First-principles data

binary-encounter-Bethe (BEB) theory on Hartree-Fock orbitals with an ωB97M-V threshold run on gaseous In(SiH3), name: (silyl)indium (remark: this method missed its lab check) finished: peak total electron-impact ionization cross section = 9.62 Å²
rev-vdW-DF2 + harmonic transition-state theory run on outdiffusion of fluorine at the IrSi(011) surface with Si termination, lattice axes b < a < c, F coverage 5.1 nm⁻² (4 atoms per cell), most weakly bound adatom moved from its most stable site up to 2.15 Å deep to its most stable surface site, other adatoms remaining on the surface (remark: not checked against measurements; a host atom moved far off its site; a lower route may have been missed) finished: log10 of the rate constant in s⁻¹ (200 °C) = -6.0, log10 of the rate constant in s⁻¹ (300 °C) = -2.7, log10 of the rate constant in s⁻¹ (400 °C) = -0.4
DFT-PBEsol run on a single Sb adatom on bare α-Al2O3(0001) (remark: not checked against measurements) finished: adsorption energy from the free atom (negative if bound) = -1.167 eV
r2SCAN on r2SCAN+rVV10 geometries run on pristine TiN (100) facet, surface Ti atom (bonded to 5 N, and to N of the adsorbate; 0.1 Å below the adsorbate-free surface's top heavy atom; one of 2 alike) beside the adsorbed product of the step SiH2(NEt2)2 → SiH2(NEt2)* + NEt2*, surface coverage 0.86 nm⁻² (remark: the program warned about the relaxation's electronic state; the product may have lower forms) finished: Bader charge of Ti (ground state) = 1.82 e, Bader charge of Ti (with the core hole, counting its charge) = 1.44 e, range of the initial-state Ti 2p3/2 shifts over the like atoms (highest less lowest) = 0.29 eV
ωB97X-D3(BJ) run on transition state for conversion of Ti(CH3O)2Br2 and CH3OH into Ti(CH3O)3Br and HBr by homogeneous vapor-phase protonolysis, on the singlet surface finished: H-Br distance (forming bond) = 1.67 Å, H-Br Mayer bond order (forming bond) = 0.60
ωB97M-V/SMD//B3LYP-D4 run on the aqueous cleavage of the Ga-O bond of Ga(OH)2(H2O)-OSn(OH)3 (a cluster model of an oxide of In, Ga, Zn or Sn, such as IGZO or ITO) by acid hydrolysis with H3O⁺, 3 further explicit waters, etchant at 1 mol/L, hydrolysis (remark: this method missed its lab check; a structure keeps a stray imaginary mode; the metal has fewer neighbors than in many solids, so may react far more easily than its film; the metal may hold too few waters; ωB97M-V's barriers on metals are below measured ones; forms with a further bridge, which can be much lower, were left out) finished: gas-phase electronic part of the Gibbs energy barrier at 25 °C = 92.5 kJ/mol, continuum solvation part of the Gibbs energy barrier at 25 °C = -45.1 kJ/mol, zero-point part of the Gibbs energy barrier at 25 °C = -3.0 kJ/mol, thermal enthalpy part of the Gibbs energy barrier at 25 °C = -0.5 kJ/mol, entropic (-TΔS) part of the Gibbs energy barrier at 25 °C = 0.5 kJ/mol
r2SCAN with semicore states run on amorphous In-Ga-Zn oxide (In:Ga:Zn = 5:1:6), O atom (bonded to 2 In, 1 Ga and 1 Zn at 1.86 to 2.48 Å), defect-free, quenched sample 7 (remark: such values missed their lab check; a learned potential made the glass) finished: quadrupole coupling C_Q of ¹⁷O = 2.84 MHz
LAK on r2SCAN geometries run on amorphous In-Ga oxide (In:Ga = 1:2), O atom (of a hydroxyl; neighbours In at 2.18 Å (which has 5 O), In at 2.21 Å (5 O); H at 0.970 Å; 0.97 Å from the defect) at interstitial H (charge -1; as a hydroxyl; nearest metals Ga at 2.3 Å, In at 2.5 Å, In at 2.5 Å, In at 2.8 Å and Ga at 3.1 Å) (remark: such values missed their lab check; a learned potential made the glass; metals trap two of the electrons, and in HSE06 such forms are almost never as stable as charge +1; includes a lasting rearrangement of the glass) finished: quadrupole coupling C_Q of ¹⁷O = 7.10 MHz, field-gradient asymmetry η = 0.82